Compound	Symmetry	Case	Theory	Remark	Result
SnSi11	Pm	neutral Si vacancy (site 8 of 11), 24-atom cell	HSEsol	doubtful	net spin moment of the cell 0.249 μB; largest spin moment on one atom 0.031 μB
monoclinic Ga₂AlP₃	Cc	neutral vacant Al site, 48-atom supercell	r²SCAN	doubtful: the moment doesn't fit the electron count, so bands are partly filled on this k-mesh	net spin moment of the cell 2.001 μB; largest spin moment on one atom 0.383 μB
trigonal NaSrVF₆	P312	neutral Sr self-interstitial, 27-atom supercell	r²SCAN	-	net spin moment of the cell 8 μB; largest spin moment on one atom 2.195 μB
K2TaNbO6	Cm	neutral K vacancy (site 1 of 2), 30-atom cell	DSH	doubtful	net spin moment of the cell 1 μB